First-principles data

thermal ALD recipe for Ru on Ru(0001) (Ru(acac)3 dose, purge, O2 dose, purge), doses: 10 Pa for 2 s then 100 Pa for 10 s, with 5 s purges, acac: acetylacetonate / a mean-field microkinetic model on r2SCAN+rVV10//rev-vdW-DF2 (worse than guessing on published processes) (remark: this model missed its lab check; the model has no sink for the precursor's carbon, so any that stays limits growth) / T_min of the ALD window (scan range 50–400 °C) 200 °C